Computed values

SnGeSeTe [R3m]
functional: DFT (LDA)
formation energy: -0.2 eV/atom

TiNbBi [P4/nmm, #129]
functional: r2SCAN+SOC
formation energy: 0.0 eV/atom

ordered Zn$_{0.5}$Cd$_{0.5}$GeAs$_{2}$ [P1, #1]
functional: DFT (r2SCAN)
formation energy: -0.2 eV/atom

Sc$_{2}$Al$_{3}$BN$_{6}$ [R3, #146]
functional: DFT (PBEsol)
formation energy: -1.4 eV/atom

TaW$_{4}$CrN$_{6}$ [P$\bar{6}$m2, #187]
functional: DFT (r2SCAN)
formation energy: -0.4 eV/atom

BaHfN$_{2}$ [P4/nmm, #129]
functional: DFT (PBEsol)
formation energy: -1.5 eV/atom

HgS [P3m1]
functional: DFT (PBEsol)
formation energy: -0.2 eV/atom
experiment: HgS (phase not stated): formation enthalpy = -57.7 kJ/mol, or -0.299 eV/atom

PdNi$_{2}$B [Cmcm, #63]
functional: DFT (r2SCAN)
formation energy: -0.2 eV/atom

InB$_{2}$N$_{3}$ [P$\bar{6}$m2, #187]
functional: r2SCAN+rVV10
formation energy: 0.1 eV/atom

MgInSnPb [P4mm, #99]
functional: hybrid DFT (HSE06)
remark: doubtful: it includes the strain energy of another functional's geometry
formation energy: 0.0 eV/atom

TaCo$_{3}$ [P6$_{3}$/mmc, #194]
functional: DFT (LDA)
remark: doubtful: it includes the strain energy of another functional's geometry
formation energy: -0.3 eV/atom

CoGa2 [P4/mmm]
functional: DFT (r2SCAN)
formation energy: -0.2 eV/atom

Mn4GaGe3 [R3]
functional: DFT (PBEsol)
formation energy: -0.2 eV/atom

CoPd2IrGe8 [C2]
functional: AM05
remark: doubtful: it includes the strain energy of another functional's geometry
formation energy: -0.3 eV/atom

NaKSe [Cmme]
functional: DFT (PBEsol)
formation energy: -0.9 eV/atom

MgCdBeZnS$_{4}$ [I$\bar{4}$, #82]
functional: DFT (r2SCAN)
formation energy: -1.1 eV/atom

Hf$_{3}$V$_{2}$Se$_{9}$Te [P3m1, #156]
functional: DFT (r2SCAN)
remark: doubtful: it includes the strain energy of another functional's geometry
formation energy: -1.2 eV/atom

TaVGe [P-62m]
functional: DFT (r2SCAN)
remark: doubtful
formation energy: -0.4 eV/atom

AuScTe2 [I-42d]
functional: vdW-DF3-opt1
formation energy: -0.5 eV/atom

ordered ZnSe$_{0.5}$Te$_{0.5}$ [P3m1, #156]
functional: PET-OMAD-S (machine-learned potential)
formation energy: -0.5 eV/atom

Ta$_{3}$W$_{2}$CN$_{4}$ [P3m1, #156]
functional: DFT (PBEsol)
formation energy: -0.9 eV/atom

Ru$_{2}$PdNi$_{3}$GeSi$_{2}$ [Ama2, #40]
functional: DFT (r2SCAN)
formation energy: -0.4 eV/atom

titanium trialuminide [Fm$\bar{3}$m, #225]
functional: RPA@PBEsol
remark: doubtful: it includes the strain energy of another functional's geometry
formation energy: 0.0 eV/atom
experiment: TiAl3 (γ, I4/mmm): formation enthalpy = -142.3 kJ/mol

TaAu$_{3}$Ni [C2/c, #15]
functional: PET-OMat-S (machine-learned potential)
formation energy: -0.1 eV/atom

indium bismuthide [P2/m, #10], P2/m order with 50% unlike pairs
functional: DFT (r2SCAN)
formation energy: 0.0 eV/atom

Li2HgSiS2Se2 [Fmm2]
functional: hybrid DFT (HSE06)
formation energy: -0.9 eV/atom

Mo3SSe5 [Cm]
functional: PET-OMat-S (machine-learned potential)
remark: doubtful: it includes the strain energy of another functional's geometry
formation energy: -0.7 eV/atom

HfVZr$_{3}$S$_{10}$ [P3m1, #156]
functional: rev-vdW-DF2
formation energy: -1.5 eV/atom

La6BiSe8 [Fm-3m]
functional: MS-PBEl
formation energy: -1.7 eV/atom

NaSrLaBr6 [P3]
functional: DFT (LDA)
remark: doubtful: it includes the strain energy of another functional's geometry
formation energy: -2.3 eV/atom

GeCPb$_{6}$ [Cmm2, #35]
functional: PET-MAD-S 1.6 (machine-learned potential)
formation energy: 0.4 eV/atom

Cd$_{7}$PbS$_{7}$Se [R3m, #160]
functional: DFT (r2SCAN)
formation energy: -0.7 eV/atom